Simulation summary

At the PBEsol level, Na$_8$TiSiO$_8$ (P1, triclinic) shows a formation energy of -2.1 eV per atom.
At the PBE+D3(BJ) level, a film, in (11-20) orientation, of AlBN$_2$ (film thickness ~7 Å) shows a calculated smallest direct gap of 2.483 eV.
According to MACE-MPA-0 (machine-learned potential), ordered ZnSn$_{0.5}$Ge$_{0.5}$O$_3$ (R3, rhombohedral) has a bulk modulus of 148 GPa.
At the PBEsol level, the (110) surface plane of diamond (carbon) (6.3 Å slab, dangling bonds saturated with H) shows a surface energy relative to the bulk and H2 molecules of -0.818 J/m².
According to PBE, O substituting for N (4-fold site) in HgTiN2 (P3m1) (1 in 18) has a substitution energy of -2.3 eV.
According to TPSS, ordered TlAlPSb$_{0.5}$As$_{0.5}$ (Pm, monoclinic) has a density of states within about 0.4 eV of the Fermi level of 0.119 states/eV per atom.
According to PBEsol, In$_2$Ga$_4$P$_5$As (Pm, monoclinic) has a lattice constant a of 6.895 Å, a lattice constant b of 3.964 Å, a lattice constant c of 9.740 Å and a β of the conventional cell of 90.17 °.
At the PBE0 level, a neutral In vacancy (site 1 of 3) in In$_3$GaAl$_2$P$_6$ (P3m1, trigonal) (supercell of 36 atoms) (remark: doubtful) shows a calculated widest gap near the Fermi level of 0.427 eV and a net spin moment of the cell of 1 μB.